First-principles data

We ran DD-r2SCANH on InGa₇Se₆S₂ in P3m1, No. 156 (pressure: 1 GPa) and found that its computed band gap Eg is 2.08 eV.